{"formula": "intermetallic CaSc2Pd3", "sg": "P4/mmm, #123", "xc": "DFT (r2SCAN)", "electric field gradient (EFG) Vzz at calcium nuclei [×10²¹ V/m²]": -2.29, "ηQ(Ca)": 0.00, "unsigned quadrupole coupling constant (QCC) of Ca [MHz]": 2.26, "highest pure quadrupole resonance frequency of calcium [MHz]": 0.483, "electric field gradient (EFG) Vzz at scandium nuclei [×10²¹ V/m²]": 0.80, "ηQ(Sc)": 0.00}